Computed values

compound; space group; system; method; result
Ca2Fe2SbO8; C2; -; r²SCAN; total magnetic moment per atom 0.0 μB per atom
actinium cobalt indium oxide (Ac2CoInO6); C2/m; -; r²SCAN+U; ΔE_f -2.7 eV atom⁻¹
Na2S; P-62m; compare: structure; PBE against the same structure; energy with respect to the lower-energy polymorph reported for the trial (PBE) 45 meV atom⁻¹
intermetallic EuPdGa2; Cmcm; -; r²SCAN; "highest magnetic moment on any atom 6.77 μB; μ_0M_s 1.02 T; absolute DOS spin polarization at E_F 42 %; energy advantage of parallel spin alignment over the best alternative arrangement 9 meV per magnetic atom"